First-principles data

Al3Ga2N6Y (P3m1) | DFT-HSE06 | theoretical electronic band gap 1.63 eV
AsCsI4 (Cmmm) | PET-MAD-S 1.6 (machine-learned potential) | atomic volume 50.4 Å³/atom
NaYF4 (R-3m) | DFT-PBE | theoretical electronic band gap 6.79 eV
GeSSe, nanosheet, biaxially strained in plane by +3% | LAK (remark: doubtful) | E_vac − E_VBM 6.89 eV
InB2P3 (Cmcm) | PET-OMat-S (machine-learned potential) (remark: doubtful: it relaxed to a cell whose proportions differ from the given one's by over 8%) | atomic volume 19.7 Å³/atom
ordered Hg0.8Zn0.2Te (I-4m2), ε_biax = +2.25% in the (110) plane | AM05 | theoretical electronic band gap 0.00 eV
O5TaV (P21/m), uniaxial strain ε = -1% along [100] | DFT-PBEsol | lattice parameter a 3.858 Å | unit-cell edge length b 3.721 Å | c-axis lattice parameter 12.41 Å | mass per unit volume 5.811 g cm⁻³ | ⟨dNN⟩ 1.813 Å | smallest first-neighbour distance of tantalum 1.903 Å
AlLiS2 (P3m1) | r2SCAN+D3(BJ) | theoretical electronic band gap 2.16 eV